Computed values

We ran BEEF-vdW on the Fe-Co compound Fe₇Co [#166] and found that its magnetic moment per atom is 2.38 μ_B/atom. When the Fe-Ir-In compound Fe₄IrIn₅ [#123] is calculated with PBEsol+SOC, the magnetic moment per atom is 0.79 μ_B/atom. We ran DFT (PBEsol) on AlVNb2O8 [Cm] (spins alternating (010) planes) and found that its magnetic moment per atom is 0.00 μ_B/atom. When the Mn-Co compound MnCo₂ [#227] is calculated with WC, the magnetic moment per atom is 2.20 μ_B/atom.